Calculated properties

compound, case, functional, remark, VBM at Γ relative to the vacuum level above [eV], "layer-resolved VBM weight (layer 1, numbered bottom to top) [%]", "layer-resolved VBM weight (layer 2, numbered bottom to top) [%]", "CBM energy at 0.59 of the distance from Γ to K, referenced to the top-surface vacuum level [eV]", share of the CBM partial charge density in layer 1 from the bottom [%], share of the CBM partial charge density in layer 2 from the bottom [%]
bilayer of H-WSTe (Te-W-S from the bottom) on H-WSTe (S-W-Te from the bottom) in AbA BaB stacking, "anion positions in capital letters, lowest atomic plane first", rev-vdW-DF2 with spin-orbit coupling, not checked against measurements, -5.869, 50, 50, -4.897, 50, 50